Calculated properties

At the r²SCAN level, orthorhombic IrPdSi2 (100) (space group Pmn2_1, no. 31) (slab thickness = 3.5 Å) (remark: doubtful: it includes the strain energy of another functional's geometry) shows a surface energy σ of 1.52 J m⁻². At the PET-OMAD-S (machine-learned potential) level, monoclinic NbSb2 (010) (space group C2/m, no. 12) (slab thickness = 7.2 Å) shows a surface energy σ of 1.34 J m⁻².